Simulation summary

DFT-r2SCAN gives an O atom (bonded to 3 Ga; 3.93 Å from the defect) at an O vacancy (charge 0; the missing O was bonded to 1 In and 2 Ga; nearest metals Ga at 1.5 Å, In at 1.9 Å, Ga at 2.4 Å, In at 3.2 Å and Ga at 3.6 Å) in amorphous indium-gallium oxide (1:2 In:Ga) (remark: such values missed their lab check; a learned potential made the glass) a C_Q(¹⁷O) of 5.62 MHz and a quadrupolar asymmetry of 0.19.
DD-PBE0 on HSE06 geometries predicts that a Hf(Al)-v(N) pair in AlN (charge 0, spin 1, about Cs symmetry, nucleus: Al with 3 N at 1.89 to 1.92 Å, 2.84 Å from the atom with the most spin) has a ²⁷Al nuclear quadrupole coupling constant (NQCC) of 6.58 MHz and a net unpaired spin inside the atomic Voronoi polyhedron of 0.220 electrons.
PBEsol on rescaled r²SCAN geometries gives a free-standing 0.21 nm thick (110) film of OsSi (Pm-3m) (1 atomic layer, 300 K, current along [001]) (remark: not checked against measurements) a G_ball/W (ΔE_F = -0.2 eV) of 4.73 G₀/nm, a G_ball/W (ΔE_F = -0.1 eV) of 4.85 G₀/nm, a G_ball/W (ΔE_F = +0.1 eV) of 4.54 G₀/nm and a G_ball/W (ΔE_F = +0.2 eV) of 4.42 G₀/nm.
PBE0-D3(BJ)/SMD//B3LYP-D4 predicts that Si-O bond cleavage in SiH(GeH3)2-OH by OH⁻(aq), with SiH(GeH3)2-OH as a model cluster for SiGe (3 further explicit waters, etchant at 1 mol/L, associative path) (remark: this method missed its lab check) has a ΔG_RC relative to isolated reactants (T = 25 °C) of -18.9 kJ/mol, a relative Gibbs energy of TS1 (Si-O formation, 25 °C, separated reactants taken as zero) of 39.8 kJ/mol, a free energy of the adduct intermediate relative to the isolated reactants at 25 °C of 3.8 kJ/mol, a ΔG(TS2, Si–O cleavage + H transfer) vs. separated reactants at 25 °C of 42.8 kJ/mol and a relative Gibbs energy of the post-reaction complex (25 °C, separated reactants as zero) of -17.9 kJ/mol.
DFT-HSE06 predicts that the point defect Ag(Si) in alpha-quartz SiO2 (net spin 0 μB at charge -1 and 1 μB at charge -2) (remark: a lower electronic state was found; one vibration describes it poorly; such barriers missed their lab check, and real ones can be far lower) has a classical electron capture barrier at charge -1 from the configuration coordinate diagram of 1.74 eV, a Marcus activation energy for electron capture by the defect in charge state -1 of 0.66 eV and a Marcus barrier for valence-band hole capture by the -2 charge state of 1.89 eV.
HISS gives the point defect Na(Ga) in beta-Ga2O3 (on the Ga site with 6 O neighbours at a mean 2.00 Å, net spin 2 μB at charge +2 and 1 μB at charge +1) (remark: this method missed its lab check) a (2+/+) double donor level above the valence band of 1.08 eV and a (2+/+) double donor level below the conduction band of 4.31 eV.
optB88-vdW//rev-vdW-DF2 gives the reaction MoO2Cl2* → MoO2Cl* + Cl* on Si-terminated Mo3Si(110) precovered with 7.4 Cl per nm² (1.35 nm² cell) (remark: the same calculation in rev-vdW-DF2 missed its lab check on clean surfaces' barriers; the barrier may be too high, as the path starts above the reactants' lowest state; the layer rearranges into a higher form than its reference, and a lower one may exist; the saddle is mainly another motion than the bond's breaking) a transition-state energy referenced to the vapor-phase reactant of 0.59 eV and a coverage-induced shift of the transition-state energy from its clean-surface value, both relative to the gas phase of 3.22 eV.
DD-r²SCAN gives the point defect Sn(La) in hexagonal La2O3 (P-3m1) (net spin 1 μB at charge -2 and 0 μB at charge -3) (remark: one charge is never the lowest (negative U); the same atoms are lower as another defect) a ΔQ in the one-dimensional configuration coordinate diagram (-2/-3) of 4.01 amu^½ Å and a largest atomic displacement between the -2 and -3 charge states of 0.23 Å.
DFT-r2SCAN gives Cl(i) diffusion in W (Pm-3n) (at the highest saddle for diffusion in three dimensions, Cl next to 5 W) (remark: rough, from a coarse k-mesh) a trace of the relaxation volume tensor of 18.3 Å^3.
rev-vdW-DF2 predicts that the reaction Rh(EtCp)(cod)* → Rh(cyclo[CCH2CH2CHCHCH2CH2CH])(EtCp)* + H* on Rh(211) precovered with 11.2 H per nm² (1.78 nm² cell, cod: 1,5-cyclooctadiene) (remark: this method missed its lab check on clean surfaces' barriers; the barrier may be too high, as the path starts above the reactants' lowest state) has a transition-state energy referenced to the vapor-phase reactant of -1.60 eV and a coverage-induced shift of the transition-state energy from its clean-surface value, both relative to the gas phase of 1.17 eV.
r²SCAN ΔSCF gives a Ga atom (with a share of the trapped electrons; neighbours O at 1.88, 1.89 and 1.97 Å; nearest metal Zn at 2.38 Å; 4.63 Å from the defect) at an O vacancy holding one H (charge -1; as H on metal; the missing O was bonded to 1 Ga and 3 Zn; nearest metals Ga at 1.7 Å, Zn at 1.8 Å, Zn at 2.3 Å, Zn at 2.6 Å and Zn at 3.1 Å) in amorphous gallium-zinc oxide (1:5 Ga:Zn) (remark: not checked against measurements; a learned potential made the glass; it may ionize in a larger cell; metals trap two of the electrons, and in HSE06 such forms are almost never as stable as charge +1; without the cell's charged background, about 0.2 eV higher per unit of positive charge) a ΔBE(Ga 2p) relative to the Ga mean in the defect-free film of -0.86 eV.
HSE06 ΔSCF on r²SCAN geometries predicts that a Zn atom (neighbours O at 1.91, 1.95, 1.96 and 2.07 Å; nearest metal Zn at 2.78 Å) in amorphous indium-zinc oxide (1:2 In:Zn) (defect-free, quenched sample 4) (remark: not checked against measurements; a learned potential made the glass) has a ΔBE(Zn 2p) relative to the Zn mean in the defect-free film of -0.05 eV.
RPBE gives fcc Cu Σ9 (221)[1-10] symmetrical tilt grain boundary with Y impurity (one solute atom per 0.77 nm²) (remark: only its sign in r2SCAN was checked against measurements) a Rice-Wang strengthening energy per solute atom (positive = strengthening, negative = embrittling), solute in its most stable site on either fracture surface of -0.21 eV.
vdW-DF2 predicts that OH(ads) on clean Re(0001) (coverage 0.95 per nm², intact) (remark: the same calculation in r2SCAN+rVV10 missed its lab check) has an E_slab+ads − E_slab − E_ads,free of -3.39 eV.
DFT-HSE06 predicts that an interstitial H atom near the interface of a HfO2 layer on Ge(001) (2.3 Å into the Ge from interface 2, the lower (001) face of Ge against HfO2, bonded to 2 Ge at charge +1, bonded to 1 Ge at charge -1) (remark: one site in one model; one charge is only metastable; its depth differs with its charge; this method missed its lab check) has an ε(0/-1) − E_VBM, a-HfO2 of 0.88 eV and a thermodynamic transition level (0/-1), energy below the conduction band minimum of amorphous HfO2 of 4.67 eV.
HSE06+D3(BJ)//r²SCAN+rVV10 predicts that a 2-atom rhodium cluster supported on β-Si3N4(10-10) bearing 4.5 NH2 and 4.5 NH per square nanometre (unreacted with the surface) (remark: the same calculation in r2SCAN+rVV10 missed its lab check; may include a change of the surface itself; an atom lies within the surface) has a heaped or upright minus flat-lying energy difference of 0.12 eV.
TASK on r²SCAN geometries predicts that Zn2SnO4 (P4122) with 25% of the Sn sites occupied by Ta (3.1×10²¹ cm⁻³) (periodic array of neutral dopants, at the undoped r2SCAN lattice, no spin-orbit coupling) (remark: the same calculation in HSE06 missed its lab check; the band is ill-defined, so it's taken as rigid; the Fermi level is uncertain; dopant states pin the Fermi level, so the carrier count is an estimate) has a Fermi level with the valence band maximum set to zero of 4.625 eV and an upward shift of the absorption onset energy of 1.726 eV.
PBEsol on rescaled r²SCAN geometries gives an extra Cl atom in amorphous Ti42C17N41 (mean over cells, without zero-point energy) (remark: not checked against measurements; a site's energy may be too low, if the glass itself settled; a most stable site has a host atom moved to another place, and a lower one may have been missed; a learned potential made the glass) a solution energy E_sol at the lowest-energy site (per atom, referenced to Cl2 gas) of -1.70 eV.
transition-state theory with Eckart tunneling on PBE0-D3(BJ)//ωB97X-D3(BJ) gives the gas-phase ligand-exchange reaction Si(OCH3)4 + Zn(C2H5)2 → Si(CH2CH3)(OCH3)3 + Zn(C2H5)(CH3O) (remark: not checked against measurements) a common logarithm of the high-pressure limiting rate coefficient in cm³ molecule⁻¹ s⁻¹ at 100 °C of -28.2, a common logarithm of the high-pressure limiting rate coefficient in cm³ molecule⁻¹ s⁻¹ at 200 °C of -25.8, a common logarithm of the high-pressure limiting rate coefficient in cm³ molecule⁻¹ s⁻¹ at 300 °C of -24.1 and a common logarithm of the high-pressure limiting rate coefficient in cm³ molecule⁻¹ s⁻¹ at 400 °C of -22.9.
optB88-vdW//rev-vdW-DF2 gives the reaction Ru(chd)(CO)3* → Ru(CO)3* + chd* on Al-terminated RuAl(100) precovered with 22.3 Ru per nm² (1.61 nm² cell, chd: 1,3-cyclohexadiene) (remark: the same calculation in rev-vdW-DF2 missed its lab check on clean surfaces' barriers; the barrier may be too high, as the path starts above the reactants' lowest state; the program warned about an electronic state; the search may have missed a lower arrangement of the layer) a transition-state energy referenced to the vapor-phase reactant of -4.77 eV.
r²SCAN on HSE06 geometries gives a F(O)-F(i) pair in baddeleyite (ZrO2) (charge +1, spin 1/2, on the O site with 3 Zr at a mean 2.09 Å, about C1 symmetry, nucleus: Zr with 6 O at 2.05 to 2.29 Å and 2 F at 2.25 to 2.30 Å, 2.29 Å from the atom with the most spin) an e²qQ/h (⁹¹Zr) of 31.8 MHz and a net unpaired spin inside the atomic Voronoi polyhedron of -0.008 electrons.
binary-encounter-Bethe (BEB) theory on G0W0 levels//ωB97X-D3(BJ) predicts that gaseous CHFBr (name: bromofluoromethyl radical) (remark: not checked against measurements) has a total EI cross section (10 eV) of 0.0523 Å², a total EI cross section (12 eV) of 0.255 Å², a total EI cross section (15 eV) of 1.11 Å², a total EI cross section (20 eV) of 2.58 Å², a total EI cross section (30 eV) of 4.84 Å² and a total EI cross section (50 eV) of 6.80 Å².
optB86b-vdW on r²SCAN geometries predicts that La migration by the vacancy mechanism in TiN (Fm-3m) (on Ti's site, paired with a vacancy of Ti, rich limits set by the pure elements or spontaneous vacancies, ignoring other compounds) (remark: the same calculation in r2SCAN missed its lab check; diffusion in real samples may be far faster) has an E_a for diffusion, equilibrium c_v, Ti-rich of 5.77 eV and an E_a for diffusion, equilibrium c_v, N-rich of 3.26 eV.
transition-state theory on r²SCAN+rVV10 gives the reaction La-O + NH3 → La-NH2 + H-O of one molecule with one La-O bond in La2Hf2O7 glass (at one 2.43 Å bond picked for a low transition state, with the attacked La bonded to 5 O, and the leaving O to 1 Hf and 2 La at angles of 118° and 129° to the bond) (remark: not checked against measurements; a learned potential made the glass; other bonds change too; may be several orders of magnitude too high; the search is unsure in glasses with a metal; the attacked bond doesn't fully break; no tunnelling or back reaction) a common logarithm of the rate constant in s⁻¹ at T = 25 °C, given a molecule neighboring the bond of 10.7 and a common logarithm of the rate per bond in s⁻¹ at sorption equilibrium with 1 bar of gas at 25 °C of 2.7.